Computed values

We ran r2SCAN on magnesium rhodium silicide (Mg<sub>2</sub>RhSi) [P6<sub>3</sub>/mmc] and found that its bulk modulus is 100 GPa.